First-principles data

When TlYO₂ [#166] is calculated with DFT-HSE06, the calculated E_gap is 2.29 eV.

When Rb₄Ag₃O₂ [#150] (wavelength: 633, thickness: 10) is calculated with r2SCAN+rVV10, for the best-conducting or the mean polarisation, the ħω_p of the lowest plasmon (most conductive polarisation or polarisation average) is 2.67 eV.

When SbAs₉Cl₂₆ [#1] is calculated with rev-vdW-DF2, the ρ is 2.61 g/cm3 and the decomposition energy (negative if stable) is 66 meV atom⁻¹.

We ran DFT-r2SCAN on Sr₃SnS₄ [#160] and found that its ν of the most intense IR absorption is 190 cm-1, its IIR of the most intense line is 1547 km/mol per formula unit, its summed intensity of all IR-active modes per unit volume is 15.21 km/mol per Å³, its fraction of the total IR intensity in the strongest line is 46 % and its frequency of the highest optical mode at q = 0 neglecting LO–TO splitting is 222 cm-1.

When Mn₅Ni₂Bi₄ [#216] is calculated with DFT-r2SCAN, the maximum local magnetic moment is 4.20 μB, the saturation magnetisation μ_0M_s is 1.17 T, the absolute DOS spin polarization at EF is 4 % and the energetic preference for ferromagnetism over the lowest-lying alternative ordering is 10 meV per magnetic atom.

When Heusler ScPd₂Sn [#225] is calculated with phonons alone in PBEsol, at 300 K, the 300 K mean free path of conduction electrons is 3.5 nm.

We ran DFT-r2SCAN on TiNb₂ [#11] and found that its r2SCAN Fermi-surface spread of the superconducting gap Δk, including any spin-orbit correction is 29 %, its intrinsic London penetration depth from r²SCAN, with any correction for spin-orbit coupling is 76 nm, its r2SCAN superconducting coherence length in the clean limit, including any spin-orbit correction is 12 nm, its λ × mean-squared phonon energy from r2SCAN (SOC correction included, if any) is 340 meV² and its α²F-weighted log-average phonon energy from r2SCAN, including any correction for SOC is 13.2 meV.

We ran DFT-HSE06 on BaLaAlTiO₆ [#216] and found that its volume per atom is 11.7 Å³/atom.

We ran DFT-r2SCAN on Mn₂NTe [#63] and found that its modulus of rigidity (G) is 19 GPa and its modulus of elasticity in tension is 48 GPa.

We ran r2SCAN+rVV10 on SbTe₂ [#12] and found that its volume per atom is 34.1 Å³/atom.

When BeAl₂Te₄ [#38] is calculated with r2SCAN+rVV10, the net spin moment is 0.00 Bohr magnetons per atom.

When MoC (hexagonal) is measured, the density is 9.06 g/cm³. We ran r2SCAN+rVV10 on TiP-type MoC and found that its ρ is 8.62 g/cm3, its decomposition energy (negative if stable) is 233 meV atom⁻¹, its cohesive energy is 6.81 eV/atom and its density of states at the Fermi energy is 0.66 per eV per atom.

When CaPtSn [#216] is calculated with r2SCAN, from the optical spectrum, the free-carrier plasma energy is 5.18 eV.

When Zr₆Al₅C₉ [#194] is calculated with r2SCAN+rVV10, the volume per atom is 12.2 Å³/atom.

When Hf₃ZrN₄ [#194] is calculated with DFT-r2SCAN, the modulus of rigidity (G) is 173 GPa and the modulus of elasticity in tension is 429 GPa.

We ran r2SCAN+rVV10 on Ba₂HgSe₃ [#62] (temperature: 300) and found that its c-axis phonon thermal conductivity κph at T = 300 K (Boltzmann transport equation, r²SCAN meta-GGA) is 0.76 W m-1 K-1.